Calculated properties

* conversion of Ru(acac)2(CO)₂* to co-adsorbed Ru(CH₃C(O)CHC(CH₂)O)(acac)(CO)₂* and H* on Ru(0001) covered beforehand with 5.7 CO per nm², 1.59 nm² cell, acac: acetylacetonate: harmonic transition-state theory on r²SCAN+rVV10//rev-vdW-DF2 (remark: the same calculation in rev-vdW-DF2 missed its lab check on clean surfaces' barriers; any barrier to entering the layer is left out; may be too fast, as any rise to the separated fragments isn't counted) log₁₀ of the reaction probability per gas-surface collision at 300 °C, without blocking by the layer 0.0
* N₂H₄* → NH₂NH* + H* on acac-precovered Mo(110) (2.3 acac/nm²), 1.75 nm² cell, acac: acetylacetonate: harmonic transition-state theory on rev-vdW-DF2 (remark: this method missed its lab check on clean surfaces' barriers; the layer has a lower arrangement that the search missed; any barrier to entering the layer is left out) log₁₀ of the reaction probability per gas-surface collision at 300 °C, without blocking by the layer 0.0
* CH₃CH₂I* → C₂H₅* + I* on Ir(111) precovered with 2.9 CH₂CHCH₂/nm², 1.03 nm² cell: harmonic transition-state theory on RPBE//rev-vdW-DF2 (remark: the program warned about an electronic state; the layer rearranges into a higher form than its reference, and a lower one may exist; any barrier to entering the layer is left out) log₁₀ of the reaction probability per gas-surface collision at 300 °C, without blocking by the layer -16.2
* SiHCl₃* → SiHCl₂* + Cl* on Si-terminated tetragonal WSi₂(112) with 8.0 Cl/nm² preadsorbed, 1.24 nm² cell: harmonic transition-state theory on RPBE//rev-vdW-DF2 (remark: the layer has a lower arrangement that the search missed; the surface itself rearranges; counts from the reactant's rearranged layer; the top may be too high, as its layer is in a higher form than the reactant's; may include a further rebuilding of the surface) log₁₀ of the reaction probability per gas-surface collision at 300 °C, without blocking by the layer -48.9
* dissociation of adsorbed HCOOH into adsorbed COOH and H on F-precovered Rh(111) (9.9 F atoms per nm²), 1.01 nm² cell: harmonic transition-state theory on RPBE//rev-vdW-DF2 (remark: the barrier may be too high, as the path starts above the reactants' lowest state; any barrier to entering the layer is left out) log₁₀ of the reaction probability per gas-surface collision at 300 °C, without blocking by the layer -10.9